First-principles data

crystal & symmetry & method & result \\
\hline
monoclinic K$_2$UOs$_3$O$_{12}$ & C2 & r2SCAN & highest spin moment in any atom-centred sphere 0.65 μ_B \\
KTl2OsCl8 & P2/m & r2SCAN+rVV10 & E$_f$ -1.11 eV/atom \\
triclinic K$_4$SnO$_4$ & P$\bar{1}$ & r2SCAN shifted to the HSE06 gap & refractive index extrapolated to infinite wavelength 1.65; ε$_{inf}$ 2.72; RI at 589 nm 1.68; birefringence in the long-wavelength limit 0.023; refractive-index anisotropy at 589 nm 0.025; Abbe value 27 \\
orthorhombic Ca$_3$Zn$_2$In$_2$ & Cmmm & r2SCAN & unscreened Drude plasma energy 5.52 eV; minimum unscreened plasma energy over polarizations 4.08 eV; energy of the lowest plasmon mode 11.42 eV; plasmonic quality factor −ε$_1$/ε$_2$ at 633 nm 1.1; absorptance averaged over the solar spectrum in the opaque limit 30 %; luminous transmittance of a 10 nm thick film 40 % \\
Sc6FeCu5 & Immm & r2SCAN & plasma frequency ω$_p$ 3.45 eV; rms band velocity at the Fermi level 3.06 ×10⁵ m/s; resistivity–mean free path product (ρλ) 13.9 ×10⁻¹⁶ Ω m²; min. plasma freq. 3.13 eV; largest principal plasma frequency 3.93 eV; product of bulk resistivity and mean free path (ρ$_{0λ}$) along the optimal axis 11.5 ×10⁻¹⁶ Ω m² \\
monoclinic MgCoP$_2$O$_7$ & C2 & r2SCAN+U shifted to the HSE06 gap & refractive index extrapolated to infinite wavelength 1.67; ε$_{inf}$ 2.79; RI at 589 nm 1.68; birefringence in the long-wavelength limit 0.011; refractive-index anisotropy at 589 nm 0.012; Abbe value 69 \\
K2Pd3ThS6 & Fmmm & r2SCAN+rVV10 & nearest-neighbour bond length d(Pd–S) 2.35 Å; nearest-neighbour bond length d(Th–S) 2.80 Å; nearest-neighbour bond length d(K–S) 3.19 Å \\
trigonal TiTaC & P3m1 & r2SCAN & logarithmic volume derivative of the magnetic moment 0.98; inverse volume compressibility 205 GPa \\
rhombohedral Na$_2$BiPaO$_6$ & R3 & r2SCAN & electron mass m* in the basal (ab) plane 1.3 m_e; electron effective mass along [001] 0.94 m_e \\
tetragonal Ta$_5$VRh$_2$ & P$\bar{4}$m2 & r2SCAN & average Bader volume of Ta 15.7 Å³; average Bader volume of V 11.5 Å³; average Bader volume of Rh 20.7 Å³ \\
monoclinic CsRbBeF$_4$ & P2$_1$/m & r2SCAN & electron effective mass m* 0.52 m_e \\
monoclinic Sr$_2$CaNbO$_6$ & C2/m & r2SCAN & E$_f$ -2.96 eV/atom \\